tetragonal Cd$_4$AlPTe$_4$ in P$\bar{4}$2$_1$m by r2SCAN+rVV10 → calculated direct gap E$_g$^dir 1.01 eV
cubic Tl$_2$MnF$_6$ in F$\bar{4}$3m by HSE06 → calculated direct gap E$_g$^dir 2.63 eV, ρ$_{calc}$ 6.09 g/cc, ΔE vs. competing phases 83 meV per atom
orthorhombic ZnAl$_2$SiN$_4$ in Imma by r2SCAN → calculated direct gap E$_g$^dir 3.37 eV
YNi2F7 in P21 by r2SCAN+U → calculated direct gap E$_g$^dir 4.83 eV
monoclinic boron phosphate in Pc by r2SCAN0 → calculated direct gap E$_g$^dir 10.67 eV, ρ$_{calc}$ 2.85 g/cc, ΔE vs. competing phases 7 meV per atom; vs measured: BPO4 (tetragonal, I-4): density 2.807 g/cm³ (X-ray density, hydrothermally grown)
Tl2W2O7 in P21/c by HSE06 → calculated direct gap E$_g$^dir 3.17 eV, calculated E$_g$ (with SOC) 2.90 eV
tetragonal CoSnNbO$_6$ in P4$_2$nm by r2SCAN+U+rVV10 → calculated direct gap E$_g$^dir 2.06 eV
ErZrSbO5 in P21/c by r2SCAN (remark: 4f levels left out) → calculated direct gap E$_g$^dir 3.31 eV